Simulation summary

At the r2SCAN level, oxygen vacancy with incorporated fluorine near the interface between amorphous HfO2 and the amorphous SiO2 beneath it (1.2 Å into the amorphous HfO2 from interface 1) (remark: one site in one model; a nearby site is lower; a lower state of another sort isn't counted; a lower structure may be missing; includes a wider rearrangement of the stack; not checked against measurements) shows a binding energy (positive if bound) relative to interstitial F 4.7 Å into the amorphous HfO2 (Fermi level at the VBM of amorphous HfO2) of 2.05 eV.